First-principles data

An O atom (bonded to 1 In, 1 Ga and 1 Zn; 3.46 Å from the defect) at interstitial H (charge -1; as H on metal; nearest metals In at 1.8 Å, In at 1.9 Å, Zn at 2.6 Å, Ga at 2.8 Å and In at 3.4 Å) in InGaZnO$_{4}$ in a low-density amorphous state at 5.24 g/cm³ was studied in LAK on r2SCAN geometries (remark: such values missed their lab check; a learned potential made the glass; usually not the lowest form at this charge; includes a lasting rearrangement of the glass), where its ¹⁷O C_Q equals 4.66 MHz.